First-principles data

Compound	Symmetry	System	Method	Remark	Result
monoclinic HfO$_2$	P2$_1$/c, #14	Li$_{i}$ defect, charge +1, C1 symmetry, atom: the defect's Li, with 5 O and 2 Hf as neighbours	RPBE at r2SCAN's lattice	-	Einstein frequency along the stiffest axis (all other atoms fixed) 694 cm^-1
low quartz (SiO$_2$)	-	F$_{O}$ defect, charge -1, C1 symmetry, atom: the defect's F, with 1 Si as neighbours	r²SCAN	-	Einstein frequency along the stiffest axis (all other atoms fixed) 532 cm^-1; second-highest vibrational wavenumber from the single-atom partial Hessian (all other atoms frozen) 282 cm^-1; ν̃_E (softest axis, all other atoms fixed) 265 cm^-1
4H-SiC	P6$_3$mc, #186	C$_{i}$ defect, 4H polytype, charge +2, Cs symmetry, atom: the defect's C, with 1 C and 2 Si as neighbours	r²SCAN	-	Einstein frequency along the stiffest axis (all other atoms fixed) 1265 cm^-1; second-highest vibrational wavenumber from the single-atom partial Hessian (all other atoms frozen) 651 cm^-1; ν̃_E (softest axis, all other atoms fixed) 424 cm^-1
β-Si$_3$N$_4$	P6$_3$/m, #176	(O$_{i}$ + O$_{N}$) complex, charge -1, Cs symmetry, atom: the defect's O with the shorter distance to its nearest Si, with 2 Si as neighbours	r²SCAN	the structure may be metastable in r2SCAN	Einstein frequency along the stiffest axis (all other atoms fixed) 819 cm^-1; second-highest vibrational wavenumber from the single-atom partial Hessian (all other atoms frozen) 445 cm^-1; ν̃_E (softest axis, all other atoms fixed) 314 cm^-1
GaN	-	N$_{Ga}$ defect, charge +2, Cs symmetry, atom: the defect's N, with 3 N as neighbours	r²SCAN	-	Einstein frequency along the stiffest axis (all other atoms fixed) 968 cm^-1; second-highest vibrational wavenumber from the single-atom partial Hessian (all other atoms frozen) 796 cm^-1; ν̃_E (softest axis, all other atoms fixed) 522 cm^-1
Si	-	(Sn$_{Si}$ + N$_{Si}$) complex, charge +1, C3v symmetry, atom: the defect's N, with 3 Si and 1 Sn as neighbours	r²SCAN	may depend on the cell's size and k-points	Einstein frequency along the stiffest axis (all other atoms fixed) 469 cm^-1; second-highest vibrational wavenumber from the single-atom partial Hessian (all other atoms frozen) 464 cm^-1; ν̃_E (softest axis, all other atoms fixed) 395 cm^-1